Computed values

Calculations on Pd at the (20-21)[1-210] symmetric tilt grain boundary of hcp Ru (areal solute density 1/0.72 nm⁻²) with r2SCAN meta-GGA (remark: not checked against measurements; the host has moments that may be an artifact) yield a solute segregation energy at the fracture surface, lowest-energy site of both surfaces, relative to a substitutional site in bulk Ru (negative means attraction to the surface) of -1.13 eV.